Computed values

| formula | symmetry | method | result |
|---|---|---|---|
| monoclinic cesium copper osmium chloride CsCu<sub>2</sub>OsCl<sub>8</sub> | C2/m, No. 12 | r²SCAN+rVV10 | sizes of spin moments (with spin-orbit coupling, Cu) 0.25 μB; sizes of spin moments (with spin-orbit coupling, Os) 1.20 μB; net spin moment (with spin-orbit coupling) 2.87 μB per formula unit |
| orthorhombic niobium ruthenium boride Nb<sub>2</sub>RuB<sub>2</sub> | Immm, No. 71 | r²SCAN | volume 11.9 Å³ per atom |
| trigonal barium strontium copper germanide BaSrCu<sub>2</sub>Ge<sub>2</sub> | P-3m1, No. 164 | r²SCAN | states at the Fermi level per eV per atom of its element (Ba 5d) 0.42; states at the Fermi level per eV per atom of its element (Sr 4d) 0.53; states at the Fermi level per eV per atom of its element (Cu 3d) 0.28; states at the Fermi level per eV per atom of its element (Ge 4s) 0.027; states at the Fermi level per eV per atom of its element (Ge 4p) 1.53 |
| Mn<sub>2</sub>SiSe<sub>4</sub> olivine | - | r²SCAN | elastic constant (C11) 80.5 GPa; elastic constant (C12) 35.2 GPa; elastic constant (C13) 30.9 GPa; elastic constant (C22) 77.9 GPa; elastic constant (C23) 30.8 GPa; elastic constant (C33) 123 GPa |
| VMnPd2 | P4/mmm | r²SCAN | site moments (V) -2.13 μB; site moments (Mn) 3.87 μB; site moments (Pd) 0.10 μB |
| TlCaHfF7 | Cmcm | r²SCAN | electrons per atom (filled shells, F 2p) 5.6; band centre from the valence band top (filled shells, F 2p) -2.30 eV |
| orthorhombic sodium calcium bismuth oxide Na<sub>3</sub>Ca<sub>2</sub>BiO<sub>6</sub> | Fddd, No. 70 | r²SCAN | mean electron effective mass 0.55 electron masses |
| orthorhombic zirconium arsenide Zr<sub>2</sub>As | Pnma, No. 62 | r²SCAN | elastic constant (C11) 212 GPa; elastic constant (C12) 103 GPa; elastic constant (C13) 61.6 GPa; elastic constant (C22) 210 GPa; elastic constant (C23) 94.0 GPa; elastic constant (C33) 226 GPa |